{"formula": "wurtzite aluminum nitride", "sg": "P63mc", "case": "Pt_i, neutral defects, 1 × 10²⁰ cm⁻³, directionally averaged", "xc": "r2SCAN + T-matrix and Boltzmann transport", "remark": "this method missed its lab check", "κ_lat(200 K) [W/(m K)]": 87.2, "κ_lat(400 K) [W/(m K)]": 66.6, "κ_lat(600 K) [W/(m K)]": 53.5}
{"formula": "C (carbon)", "sg": "Fd-3m", "case": "Mg_i, q = -2, defect density 1×10²⁰ cm⁻³, without phonon-carrier scattering", "xc": "PBEsol (partly with r2SCAN force constants) + T-matrix and Boltzmann transport", "remark": "the same calculation in r2SCAN missed its lab check on dopants that give free carriers; from a small supercell, whose images affect the defect strongly", "κ_lat(200 K) [W/(m K)]": 891, "κ_lat(400 K) [W/(m K)]": 358, "κ_lat(600 K) [W/(m K)]": 301}